First-principles data

At the transition-state theory on rev-vdW-DF2 on r2SCAN+rVV10 geometries level, one H2O molecule in OSG network (SiCOH) of composition Si₂₂C₂₂O₃₃H₆₆ with as many CH3 groups as silicon atoms (remark: not checked against measurements; the glass is a bond-switching model; uncertain by an order of magnitude or more; a real film may be far more permeable; in some cells a lower path may be missing) shows a log10 of the permeability in mol/(m s Pa) (dilute gas, 200 °C, median over 5 cells) of -15.0 and a log10 of the permeability in mol/(m s Pa) (dilute gas, 400 °C, median over 5 cells) of -14.8.
According to transition-state theory on r2SCAN on r2SCAN+rVV10 geometries, one HF molecule in SiO₂ (amorphous, densified) (remark: not checked against measurements; the glass is a bond-switching model; may hold only below about 10^4 Pa; uncertain by an order of magnitude or more; a real film may be far more permeable; in some cells a lower path may be missing) has a log10 of the permeability in mol/(m s Pa) (dilute gas, 25 °C, median over 5 cells) of -28.5.
According to transition-state theory on r2SCAN+rVV10, one Ar atom in porous organosilica glass (SiCOH) with Me/Si = 2/3 (simulation cell: Si₂₇C₁₈O₄₅H₅₄) (bottleneck of one cell, d(center–nearest atom) = 2.94 Å in the unperturbed host, guest–host d_min = 2.98 Å for Ar···H) (remark: not checked against measurements; the glass is a bond-switching model; may be far too high, as there is hardly a barrier; uncertain by an order of magnitude or more; a real film may be far more permeable) has a log10 of the permeability in mol/(m s Pa) (that cell's, dilute gas, 25 °C) of -10.4, a log10 of the permeability in mol/(m s Pa) (that cell's, dilute gas, 200 °C) of -11.0 and a log10 of the permeability in mol/(m s Pa) (that cell's, dilute gas, 400 °C) of -11.3.
According to transition-state theory on r2SCAN+rVV10, one Kr atom in fluorine-doped silicate glass (SiOF) with 7 at% F (Si₃₆F₈O₆₈ supercell) (at the migration bottleneck of one glass model, inside a ring with 8 Si and 8 O members, centred 2.41 Å from the nearest atom before gas insertion, tightest contact 2.83 Å from guest Kr to host O) (remark: not checked against measurements; the glass is a bond-switching model; may hold only below about 10^5 Pa; uncertain by an order of magnitude or more; a real film may be far more permeable) has a log10 of the permeability in mol/(m s Pa) (that cell's, dilute gas, 25 °C) of -26.6.
According to transition-state theory on r2SCAN+rVV10, one HF molecule in non-crystalline SiOCN with 11 atom % H (represented by Si₄₀O₄₀N₁₈C₁₀H₁₄) (bottleneck of one cell, d(center–nearest atom) = 2.16 Å in the unperturbed host, guest–host d_min = 2.16 Å for H···N) (remark: not checked against measurements; the glass is a bond-switching model; may hold only below about 10^0 Pa; for the intact gas, which may also react with the glass; the gas only turns or shifts at the saddle; uncertain by an order of magnitude or more; a real film may be far more permeable) has a log10 of the permeability in mol/(m s Pa) (that cell's, dilute gas, 25 °C) of -14.2.
At the transition-state theory on PBE0-D3(BJ) on r2SCAN+rVV10 geometries level, one H2 molecule in a-SiOₓ (x = 1.75, Si₄₀O₇₀ model) (remark: not checked against measurements; the glass is a bond-switching model; uncertain by an order of magnitude or more; a real film may be far more permeable) shows a log10 of the permeability in mol/(m s Pa) (dilute gas, 25 °C, median over 5 cells) of -20.2, a log10 of the permeability in mol/(m s Pa) (dilute gas, 200 °C, median over 5 cells) of -17.5, a log10 of the permeability in mol/(m s Pa) (dilute gas, 400 °C, median over 5 cells) of -16.1 and a log10 of the permeability in mol/(m s Pa) (dilute gas, 900 °C, median over 5 cells) of -14.6.
According to transition-state theory on r2SCAN+rVV10, one triplet O2 molecule in hydrogenated amorphous SiCN with 39 atomic percent hydrogen (simulated as Si₃₆N₂₂C₂₈H₅₄) (bottleneck of one cell, d(center–nearest atom) = 1.9 Å in the unperturbed host, guest–host d_min = 2.30 Å for O···H) (remark: not checked against measurements; the glass is a bond-switching model; the search can miss sites where the gas takes an electron or reacts; uncertain by an order of magnitude or more; a real film may be far more permeable) has a log10 of the permeability in mol/(m s Pa) (that cell's, dilute gas, 25 °C) of -15.4, a log10 of the permeability in mol/(m s Pa) (that cell's, dilute gas, 200 °C) of -15.0 and a log10 of the permeability in mol/(m s Pa) (that cell's, dilute gas, 400 °C) of -14.7.
According to transition-state theory on PBE0-D3(BJ) on r2SCAN+rVV10 geometries, one NH3 molecule in glassy phosphosilicate network of composition Si₃₂P₄O₇₄ with 0.125 P atoms per Si (remark: not checked against measurements; the glass is a bond-switching model; may hold only below about 10^3 Pa; uncertain by an order of magnitude or more; a real film may be far more permeable; in some cells a lower path may be missing) has a log10 of the permeability in mol/(m s Pa) (dilute gas, 25 °C, median over 5 cells) of -20.0.
At the transition-state theory on rev-vdW-DF2 on r2SCAN+rVV10 geometries level, one H2 molecule in Si₄O₅N₂ in the amorphous state (remark: not checked against measurements; a learned potential made the glass; uncertain by an order of magnitude or more; a real film may be far more permeable; in some cells the top is approximate, as no saddle converged) shows a log10 of the permeability in mol/(m s Pa) (dilute gas, 25 °C, median over 5 cells) of -25.1, a log10 of the permeability in mol/(m s Pa) (dilute gas, 200 °C, median over 5 cells) of -20.6, a log10 of the permeability in mol/(m s Pa) (dilute gas, 400 °C, median over 5 cells) of -18.3 and a log10 of the permeability in mol/(m s Pa) (dilute gas, 900 °C, median over 5 cells) of -15.8.
At the transition-state theory on r2SCAN+rVV10 level, one NH3 molecule in hydrogen-free silicon oxycarbide glass with 9 atomic percent carbon (simulated as Si₄₂C₁₀O₆₄) (at the migration bottleneck of one glass model, inside a ring with 9 Si and 9 O members, centred 2.38 Å from the nearest atom before gas insertion, tightest contact 2.22 Å from guest H to host O) (remark: not checked against measurements; the glass is a bond-switching model; for the intact gas, which may also react with the glass; uncertain by an order of magnitude or more; a real film may be far more permeable) shows a log10 of the permeability in mol/(m s Pa) (that cell's, dilute gas, 200 °C) of -18.7, a log10 of the permeability in mol/(m s Pa) (that cell's, dilute gas, 400 °C) of -17.6 and a log10 of the permeability in mol/(m s Pa) (that cell's, dilute gas, 900 °C) of -16.3.
At the transition-state theory on r2SCAN+rVV10 level, one Xe atom in organosilicate glass (SiCOH) with 25% of the bridging O atoms replaced by CH₂ (Si₃₂C₁₆O₄₈H₃₂ supercell) (at the bottleneck in one glass model, encircled by 11 Si, 3 C and 8 O atoms, centred 1.23 Å from the closest atom of the undistorted host, tightest contact 2.44 Å from guest Xe to host H) (remark: not checked against measurements; the glass is a bond-switching model; may hold only below about 10^4 Pa; uncertain by an order of magnitude or more; a real film may be far more permeable) shows a log10 of the permeability in mol/(m s Pa) (that cell's, dilute gas, 25 °C) of -55.1.
According to transition-state theory on r2SCAN+rVV10, one CO2 molecule in amorphous carbon hydrogenated to 36 at.% H (model composition C₉₆H₅₄) (at the bottleneck of a single glass model, 17-ring of C atoms, centered 1.46 Å from the nearest atom of the undeformed glass, closest gas–glass pair O–H at 1.98 Å) (remark: not checked against measurements; the glass is a bond-switching model; may hold only below about 10^4 Pa; for the intact gas, which may also react with the glass; uncertain by an order of magnitude or more; a real film may be far more permeable) has a log10 of the permeability in mol/(m s Pa) (that cell's, dilute gas, 25 °C) of -48.0.